Computed values

- porous organosilicate glass (SiCOH) with a CH3:Si ratio of 2:3 (Si27C18O45H54 model), one Kr atom, site of lowest insertion energy in one supercell, nearest atom of the unperturbed glass 3.15 Å from its center, tightest contact Kr–H 3.21 Å: r2SCAN on r2SCAN+rVV10 geometries (remark: not checked against measurements; the glass is a bond-switching model) binding energy of the dissolved species in the host (free gas as zero, negative if bound) -0.08 eV
- interstitially incorporated Ru in amorphous Ta50N32O18, relaxation started from the biggest holes in the network, averaged over sites: RPBE on r2SCAN geometries (remark: not checked against measurements; a learned potential made the glass; the glass settled further at some sites) E_sol (ref. bulk Ru) 0.80 eV
- interstitial Al in 42% H a-SiC:H, charge state +3, EF at midgap, averaged over the lowest-energy site of each cell: DD-PBE0 on r2SCAN geometries (remark: not checked against measurements; the glass is a bond-switching model) E_sol vs. isolated Al atom 1.94 eV
- interstitially incorporated Sc in amorphous SiO2, charge state +3, EF at midgap, averaged over the lowest-energy site of each cell: PBEsol on r2SCAN geometries (remark: not checked against measurements; a learned potential made the glass) E_sol (ref. bulk Sc) 1.59 eV, E_sol vs. isolated Sc atom -2.94 eV
- BPSG (Si28B6P4O75 model, Si:B:P = 14:3:2), one NO molecule, site of lowest insertion energy in one supercell, nearest atom of the unperturbed glass 2.89 Å from its center, tightest contact N–O 2.78 Å: r2SCAN+rVV10 (remark: not checked against measurements; the glass is a bond-switching model; the search can miss sites where the gas takes an electron or reacts) binding energy of the dissolved species in the host (free gas as zero, negative if bound) -0.36 eV, vibrational zero-point contribution to the solution energy E_sol 0.03 eV
- Ti2AlC in P63/mmc, B bound to the C vacancy, B neighboring 6 Ti, incl. C vacancy formation, μ_B from B2H6 with H2 as product, μ_C from pure C: r2SCAN (remark: not checked against measurements) solution energy E_sol excluding zero-point energy 1.70 eV, solution energy E_sol including zero-point energy 1.38 eV
- interstitially incorporated Pb in amorphous SiO2, charge state +1, EF at midgap, averaged over the lowest-energy site of each cell: DD-PBE0 on r2SCAN geometries (remark: not checked against measurements; a learned potential made the glass) E_sol vs. isolated Pb atom -1.50 eV
- an extra Pb atom in amorphous Al2O3, charge +1, Fermi level at mid-gap, mean over cells' lowest sites: r2SCAN+rVV10 on r2SCAN geometries (remark: not checked against measurements; a learned potential made the glass; the glass settled further in some cells) E_sol (ref. bulk Pb) 2.35 eV, E_sol vs. isolated Pb atom -0.75 eV